Simulation summary

When MgGa3 (space group #221) is calculated with r2SCAN, the formation energy is -0.04 eV/atom. We ran r2SCAN on Pr4O4Se3 (space group #38) (remark: 4f moments left out) and found that its magnetic moment is 0.00 μB/atom. We ran r2SCAN on the (310) surface of Y3PbB (space group Pm-3m) and found that its surface energy is 1.33 J/m2. When NV⁻ in diamond with cap Si+Si+Si is calculated with VASP (HSE06), the zero-field splitting D is 2927 MHz, the rhombic splitting E is 1.79 MHz, the contact coupling a of ¹³C at C1 is 102 MHz and the dipolar coupling b of ¹³C at C1 is 28.2 MHz.